Computed values

Formula	Symmetry	Case	Functional	Result
Mn4Rh4CoIr3Si4	No. 215	-	r2SCAN	near-Fermi-level density of states (DOS, window half-width ≈ 0.4 eV) 0.237 states/eV per atom; spin polarization P close to the Fermi level 82.53 %; maximum local spin moment 3.788 μ_B; mixing energy relative to MnRhCoSi and MnRhIrSi in the F-43m structure -0.862 meV per atom
BiMnSe3	No. 11	-	LDA	near-Fermi-level density of states (DOS, window half-width ≈ 0.2 eV) 0.500 states/eV per atom; spin polarization P close to the Fermi level 6.04 %; maximum local spin moment 3.399 μ_B
Rb2RhCo2S4(110) surface	No. 69	film thickness 9.8 Å	LDA	electron affinity (EA) 3.34 eV
AgCuNiSn(100) surface	No. 40	film thickness 8.7 Å	PBEsol	work function 4.65 eV